DFT results

crystalline MoScC2 in contact with a-Al2O3, with 4.5 O/nm² at the interface by r2SCAN meta-GGA (remark: a learned potential made the glass) => vacuum work function of the separated metal slab 4.710 eV
largely disordered RuTl in contact with a-HfO2, with 2 O/nm² at the interface by r2SCAN meta-GGA (remark: a learned potential made the glass) => vacuum work function of the separated metal slab 4.294 eV, unrelaxed work of separation 1.334 J/m^2
crystalline Mo3WC4 in contact with a-Al2O3, with 4.5 O/nm² at the interface by r2SCAN meta-GGA (remark: a learned potential made the glass) => vacuum work function of the separated metal slab 5.327 eV
IrNi in contact with a-ZrO2 by r2SCAN meta-GGA (remark: a learned potential made the glass) => vacuum work function of the separated metal slab 4.716 eV, unrelaxed work of separation 2.141 J/m^2
crystalline Mo3TaN4 in contact with a-Al2O3, with 4.5 O/nm² at the interface by r2SCAN meta-GGA (remark: a learned potential made the glass) => vacuum work function of the separated metal slab 5.689 eV
crystalline Tc in contact with a-HfO2, with 7 O/nm² at the interface by r2SCAN meta-GGA (remark: a learned potential made the glass) => vacuum work function of the separated metal slab 6.014 eV, unrelaxed work of separation 2.564 J/m^2
Co3In on amorphous ZrO2 by r2SCAN meta-GGA (remark: a learned potential made the glass) => vacuum work function of the separated metal slab 4.206 eV, unrelaxed work of separation 0.801 J/m^2
crystalline TaN on amorphous HfO2 with 2 O/nm² between them by r2SCAN meta-GGA (remark: a learned potential made the glass) => vacuum work function of the separated metal slab 5.780 eV, unrelaxed work of separation 2.310 J/m^2
Mn3Ti on amorphous HfO2 by r2SCAN meta-GGA (remark: a learned potential made the glass) => vacuum work function of the separated metal slab 3.798 eV, unrelaxed work of separation 3.417 J/m^2
largely disordered Zn3Ta in contact with a-ZrO2, with 4.5 O/nm² at the interface by r2SCAN meta-GGA (remark: a learned potential made the glass) => vacuum work function of the separated metal slab 4.958 eV
CrPb on amorphous Al2O3 by r2SCAN meta-GGA (remark: a learned potential made the glass) => vacuum work function of the separated metal slab 4.004 eV, unrelaxed work of separation 0.310 J/m^2
crystalline Zr3HfC4 on amorphous Al2O3 with 7 O/nm² between them by r2SCAN meta-GGA (remark: a learned potential made the glass) => vacuum work function of the separated metal slab 4.609 eV
HfIr on amorphous ZrO2 by r2SCAN meta-GGA (remark: a learned potential made the glass) => vacuum work function of the separated metal slab 3.584 eV, unrelaxed work of separation 3.782 J/m^2
In3Tc in contact with a-HfO2 by r2SCAN meta-GGA (remark: a learned potential made the glass) => vacuum work function of the separated metal slab 4.103 eV, unrelaxed work of separation 0.519 J/m^2
largely disordered AlSr in contact with a-HfO2, with 7 O/nm² at the interface by r2SCAN meta-GGA (remark: a learned potential made the glass) => vacuum work function of the separated metal slab 3.167 eV
Mg3Mo on amorphous HfSiO4 by r2SCAN meta-GGA (remark: a learned potential made the glass) => vacuum work function of the separated metal slab 3.380 eV